Calculated properties

## Li2Sr4Si4ON8 (P4/mnc)
r²SCAN results
field gradient Vzz (Li): -0.131 ×10²¹ V/m²
field gradient's asymmetry (Li): 0.00
quadrupole coupling size (Li): 0.127 MHz
highest NQR line (Li): 0.063 MHz
field gradient Vzz (Sr): -5.25 ×10²¹ V/m²
field gradient's asymmetry (Sr): 0.73